DFT results

GGA-PBEsol predicts that Al2 N5 Sc2 Y1 (R3m) (remark: without LO-TO splitting) has a highest phonon wavenumber at q = 0 (without LO–TO splitting) of 698 cm⁻¹.

rev-vdW-DF2 gives As1 Br1 Te1 (P3m1) (remark: without LO-TO splitting) a highest phonon wavenumber at q = 0 (without LO–TO splitting) of 227 cm⁻¹.